the study of adsorption in HSE06 (starting from r2SCAN's structures) predicts that the (001) surface of LiTi2Ir3 [P4/mmm] (remark: on one of two sides that nearly tie) has an adsorption energy of H by HSE06 of -1.146 eV.